DFT results

tetragonal AgCuAl3 (space group I4mm)
functional: PBEsol
remark: without LO-TO splitting
highest-frequency Γ mode without LO–TO splitting: 264 1/cm

rhombohedral PbSc2HfO6 (space group R3)
functional: r²SCAN+rVV10
mh* (harmonic average over directions): 6.694 m0